When initially clean Nb(110) after adsorption of 19.6 H atoms per nm² (A = 0.92 nm² per surface cell) is calculated with r2SCAN+rVV10 (remark: from a provisional projection), the mean H-Nb ICOHP (added H bonded to 3 Nb) is -1.72 eV and the mean H-Nb bond order ICOBI (added H bonded to 3 Nb) is 0.25.